Computed values

According to r²SCAN on HSE06 geometries, a N(i) center in wurtzite aluminum nitride (charge +1, spin 1, about Cs symmetry, nucleus: Al with 4 N at 1.87 to 1.90 Å, 4.46 Å from the atom with the most spin, mean of 2 alike) has an aluminum-27 nuclear quadrupole coupling eQV_zz/h of -2.72 MHz and a net unpaired spin inside the atomic Voronoi polyhedron of 0.004 electrons.